Calculated properties

When In diffusion along the Ir(111)/O-terminated α-quartz SiO2(0001) coincidence interface (coincidence-site match of 13:4 surface cells, θ = 13.9°, SiO2 strain -0.4%, -0.4%) is calculated with RPBE (remark: the same calculation in r2SCAN missed its lab check; an idealized interface), the energy barrier for migration along [-101] of the pair formed by In on an Ir site and an Ir vacancy is 2.53 eV and the energy barrier for migration along [1-21] of the pair formed by In on an Ir site and an Ir vacancy is 2.53 eV.